DFT results

crystal, symmetry, method, result
tetragonal YNiZnSi2, P4/nmm, r2SCAN, D_calc 5.68 g/cm3; cohesive energy (E_coh) 4.63 eV per atom; DOS(EF) 0.262 per eV per atom
rhombohedral SrNi2Si, R-3m, r2SCAN, total magnetic moment per atom 0.0 μB/atom